DFT results

At the r²SCAN+rVV10 level, monoclinic MgGeO3(110) with an orthorhombic MoO3(100) overlayer shows a work of separation W_sep of 0.325 J/m^2, a minimum interfacial distance of 2.25 Å and a potential step due to the interface dipole of -0.275 eV. According to r²SCAN+rVV10, Fm-3m TiN(100) on P4/nmm PrOCl(001) (remark: this method failed a lab check: work of separation) has a work of separation W_sep of 0.496 J/m^2. At the r²SCAN+rVV10 level, cubic LiF(100) with a cubic KMgF3(100) overlayer shows a work of separation W_sep of 1.14 J/m^2, a minimum interfacial distance of 2.01 Å and a potential step due to the interface dipole of 0.0217 eV. According to r²SCAN+rVV10, hexagonal WC(10-10) with a cubic CoSi(100) overlayer has a work of separation W_sep of 4.21 J/m^2, a minimum interfacial distance of 1.92 Å and a contact potential V_c of -0.807 eV. At the r²SCAN+rVV10 level, tetragonal Cs2HgO2(001) with a cubic Ag(100) overlayer (remark: this method failed a lab check: work of separation) shows a work of separation W_sep of 0.295 J/m^2. According to r²SCAN+rVV10, P63/mmc Co(0001) on Pm-3m ScAl3(111), fit 3 has a work of separation W_sep of 3.54 J/m^2, a minimum interfacial distance of 2.35 Å and a contact potential V_c of 0.628 eV. According to r²SCAN+rVV10, cubic Ir(100) with a tetragonal Sr2Nb5O9(001) overlayer, fit 2 has a work of separation W_sep of 3.03 J/m^2, a minimum interfacial distance of 2.34 Å and a contact potential V_c of -3.00 eV. According to r²SCAN+rVV10, orthorhombic BaSiO3(001) with an InSe(0001) [P63/mmc] overlayer has a work of separation W_sep of 0.280 J/m^2, a minimum interfacial distance of 3.20 Å and a potential step due to the interface dipole of 0.439 eV.